Computed values

[r2SCAN+U] SrCeCu2O4 [P2/m]: formation energy from the elements = -2.40 eV atom⁻¹